crystal & functional & average volume per atom [Å3/atom] \\
\hline
half-Heusler IrZrAs & HSE & 18.9 \\